Simulation summary

RbNbO3 (Amm2), on the lattice of KNbO3 by SevenNet-l3i5 (machine-learned potential) (remark: without LO-TO splitting) → top zone-centre optical mode 593 cm⁻¹
Li2TiO3 (Immm), +1.12% shear strain between [001] and [100] by rigid-ion Morse (force field) → strain energy 0.137 meV per atom, shear stress τ 0.442 GPa
3R-MoS2 (R3m), +2.25% biaxial strain in the (0001) plane by LDA → strain energy 14.51 meV per atom, average in-plane stress (tensile positive) 6.211 GPa
Al₂Ta (Cmmm) by r²SCAN → DOS within ~0.2 eV of EF 0.421 states/eV per atom